Task: estimate the r²SCAN result for Sr2CrWO6 (Fm-3m).
Answer: total magnetic moment per atom 0.20 μB per atom